Simulation summary

TASK gives V_O plus 2 N replacing 2 neighboring O, near the a-Al₂O₃/a-InGaZn₄O₇ heterointerface (at a depth of 0.1 Å in amorphous Al₂O₃ from interface 1) (remark: one site in one model; shallow levels aren't counted; the defect moves or rebonds away from this site; includes a wider rearrangement of the stack) a stable charge with the Fermi level at the VBM of amorphous InGaZn4O7 of 4 e and a stable charge with the Fermi level at the CBM of amorphous InGaZn4O7 of 0.00 e.

TASK gives oxygen vacancy with incorporated hydrogen near the interface between amorphous HfO₂ and the amorphous InGaZn₄O₇ beneath it (at a depth of 0.1 Å in amorphous InGaZn₄O₇ from interface 2) (remark: one site in one model; shallow levels aren't counted; the passivant doesn't stay bonded at the defect; includes a wider rearrangement of the stack; its depth differs with its charge) a stable charge with the Fermi level at the VBM of amorphous InGaZn4O7 of 3 e and a stable charge with the Fermi level at the CBM of amorphous InGaZn4O7 of 1 e.